[PBEsol] Lu5Sn3O in Fmmm, No. 69, V_O⁰, 36-atom cell, from the pure elements: ΔEf = 6.31 eV
[r²SCAN] La3NiIn5 in P31m, No. 157, Ni_In⁰ (9-fold site), 27-atom cell, from the pure elements: ΔEf = 0.97 eV